In6Hf4ZnMg in C2/m, no. 12 / r2SCAN / mean nearest-neighbour (NN) distance of magnesium for a coordination number of 12 3.084 Å / mean nearest-neighbour (NN) distance of zinc for a coordination number of 12 3.077 Å
MgTaPt6 in Cmmm / r2SCAN / mean nearest-neighbour (NN) distance of magnesium for a coordination number of 12 2.802 Å